First-principles data

TiMoN2 (P4/mmm), (001) surface, ending in TiN over MoN and, on the other side, ending in MoN over TiN by r²SCAN → mean surface stress (f_xx + f_yy)/2 (tension positive) 6.8 N/m
(011̄) C₁₀H₁₂CdN₄O₄ surface (No. 2), top layer H, then H (out of CONH), C, H, CO (out of C₃O), O (out of CONH), H, Cd and N and, on the other side, top layer H, then N, H, H, CNH (out of CONH), C, H, 2 C (out of C₃O), 2 H, C₃O, CON (out of CONH), H and N by r2SCAN+rVV10 → mean surface stress (f_xx + f_yy)/2 (tension positive) 0.1 N/m